## Zn3Mg2O5 (R-3m, no. 166), La_Mg, 1 in 8
r2SCAN results
cell parameter a: 3.082 Å
lattice parameter c: 37.21 Å
mean dopant–neighbour distance over the 6 closest atoms: 2.313 Å
relative variation of the volume per atom: 6.833 %

## AgAu, (11-20) film, about 9 Å thick ({110} on the underlying cubic axes), with Mg for the outermost Ag
PBEsol results
density of states N(E) averaged over approximately E_F ± 0.2 eV: 0.305 states/eV per atom

## InHf3N4 (Pm-3m, no. 221)
PBEsol results
cell parameter a: 4.549 Å
mass per unit volume: 12.46 g/cc
mean distance to the closest neighbouring atom: 2.274 Å
average nearest-neighbor distance around In (CN = 6): 2.274 Å

## body-centered cubic V
MS2 results
density of states N(E) averaged over approximately E_F ± 0.4 eV: 1.632 states/eV per atom
direction-averaged Drude plasma frequency: 8.038 eV
ρ_0λ averaged over transport directions: 3.486 10⁻¹⁶ Ω m²
experiment: plasma energy 5.29 eV (from infrared Drude fit, optical)

## zinc-blende SnGe, (110)-oriented surface, 8.6 Å film, hydrogen-capped
PBE+D3(BJ) results
EA: 3.74 eV

## Pb2ZrTiO6 (Amm2), (010) surface, 12.0 Å film
MACE-MPA-0 (machine-learned potential) results
surface energy γ: 0.64 J/m2

## WN (P63mc, no. 186), (10-10)-oriented surface, 7.6 Å film
PBE results
surface energy γ: 1.30 J/m2

## Cr3InO4Cl4 (Pmm2, no. 25), sheet, 1 layer
LDA+U results
remark: doubtful
EA: 5.13 eV